[DFT-r2SCAN] CuNb2Te4 in Pm, No. 6: distance between the nearest copper and tellurium atoms = 2.57 angstrom, distance between the nearest niobium and tellurium atoms = 2.73 angstrom
[r2SCAN+rVV10] KSn2P2 in R-3m: distance between the nearest tin and phosphorus atoms = 2.60 angstrom, distance between the nearest potassium and phosphorus atoms = 3.26 angstrom
[DFT-r2SCAN] Mg3ZnN in Pm-3m: distance between the nearest magnesium and nitrogen atoms = 2.12 angstrom, distance between the nearest magnesium and zinc atoms = 3.00 angstrom
[r2SCAN+rVV10] rock-salt NdSe: distance between the nearest neodymium and selenium atoms = 2.97 angstrom
[r2SCAN+rVV10] NaZnSbSe3 in P21/m: distance between the nearest zinc and selenium atoms = 2.46 angstrom, distance between the nearest antimony and selenium atoms = 2.59 angstrom, distance between the nearest sodium and selenium atoms = 3.00 angstrom
[DFT-r2SCAN] LaYAu2Ge2 in P3m1, No. 156: distance between the nearest gold and germanium atoms = 2.59 angstrom, distance between the nearest yttrium and gold atoms = 3.02 angstrom, distance between the nearest lanthanum and germanium atoms = 3.12 angstrom
[DFT-r2SCAN] ordered BaIn0.5Ga0.5 in P4/mmm, No. 123: distance between the nearest barium and gallium atoms = 3.58 angstrom, distance between the nearest barium and indium atoms = 3.69 angstrom
[r2SCAN+rVV10] RuBr4 in P2/m, No. 10: distance between the nearest ruthenium and bromine atoms = 2.41 angstrom
[DFT-r2SCAN] Rb3InSi5O12(OH)2 in Cc: distance between the nearest hydrogen and oxygen atoms = 0.97 angstrom, distance between the nearest silicon and oxygen atoms = 1.58 angstrom, distance between the nearest indium and oxygen atoms = 2.14 angstrom, distance between the nearest rubidium and oxygen atoms = 2.84 angstrom
[DFT-r2SCAN] V6GaAs in Pm-3, No. 200: closest V–V contact distance = 2.34 angstrom, distance between the nearest vanadium and arsenic atoms = 2.64 angstrom, distance between the nearest vanadium and gallium atoms = 2.65 angstrom
[r2SCAN+rVV10] C18H26N4O10S2 in P-1, No. 2: distance between the nearest hydrogen and oxygen atoms = 0.97 angstrom, distance between the nearest hydrogen and nitrogen atoms = 1.02 angstrom, distance between the nearest carbon and hydrogen atoms = 1.08 angstrom, distance between the nearest carbon and nitrogen atoms = 1.34 angstrom, closest C–C contact distance = 1.36 angstrom, distance between the nearest oxygen and sulfur atoms = 1.46 angstrom
[DFT-r2SCAN] Pt2Zn3Sn2 in P63/mmc, No. 194: distance between the nearest platinum and zinc atoms = 2.51 angstrom, closest Zn–Zn contact distance = 2.52 angstrom, distance between the nearest platinum and tin atoms = 2.75 angstrom
[DFT-r2SCAN] Na2AgIrF8 in P2/m: distance between the nearest iridium and fluorine atoms = 1.92 angstrom, distance between the nearest silver and fluorine atoms = 2.02 angstrom, distance between the nearest sodium and fluorine atoms = 2.22 angstrom
[r2SCAN+rVV10] La3MgBi5 in P63/mcm, No. 193: distance between the nearest magnesium and bismuth atoms = 3.07 angstrom, closest Bi–Bi contact distance = 3.27 angstrom, distance between the nearest lanthanum and bismuth atoms = 3.31 angstrom
[DFT-r2SCAN] Pt3Al7 in Im-3m, No. 229: distance between the nearest platinum and aluminum atoms = 2.53 angstrom
[r2SCAN+rVV10] Rb2CeSnTe4 in P2/m: distance between the nearest tin and tellurium atoms = 3.12 angstrom, distance between the nearest cerium and tellurium atoms = 3.16 angstrom, distance between the nearest rubidium and tellurium atoms = 3.62 angstrom
[DFT-r2SCAN] Nd2NiB10 in Pbam, No. 55: closest B–B contact distance = 1.68 angstrom, distance between the nearest nickel and boron atoms = 2.10 angstrom, distance between the nearest neodymium and boron atoms = 2.88 angstrom
[DFT-r2SCAN] Sc3Ru2Cu in Cmmm: distance between the nearest scandium and ruthenium atoms = 2.74 angstrom, distance between the nearest scandium and copper atoms = 2.78 angstrom
[DFT-r2SCAN] Pt5AlSb in P4/mmm, No. 123: distance between the nearest platinum and antimony atoms = 2.70 angstrom, distance between the nearest platinum and aluminum atoms = 2.74 angstrom, closest Pt–Pt contact distance = 2.74 angstrom
[DFT-r2SCAN] CeAu2In in Fm-3m, No. 225: distance between the nearest gold and indium atoms = 3.08 angstrom, distance between the nearest cerium and gold atoms = 3.08 angstrom
[r2SCAN+U] MgCrV(PO4)2F2 in P1, No. 1: distance between the nearest phosphorus and oxygen atoms = 1.51 angstrom, distance between the nearest vanadium and oxygen atoms = 1.87 angstrom, distance between the nearest chromium and fluorine atoms = 1.88 angstrom, distance between the nearest magnesium and fluorine atoms = 1.94 angstrom
[DFT-r2SCAN] Nb3ZnN in Cmcm: distance between the nearest niobium and nitrogen atoms = 2.15 angstrom, distance between the nearest niobium and zinc atoms = 2.65 angstrom
[DFT-r2SCAN] Ba2AgIn7 in P-4m2: closest In–In contact distance = 2.86 angstrom, distance between the nearest silver and indium atoms = 2.89 angstrom, distance between the nearest barium and indium atoms = 3.75 angstrom
[DFT-r2SCAN] SrNbRuAs2 in I-4m2, No. 119: distance between the nearest niobium and arsenic atoms = 2.56 angstrom, distance between the nearest ruthenium and arsenic atoms = 2.56 angstrom, distance between the nearest strontium and arsenic atoms = 3.31 angstrom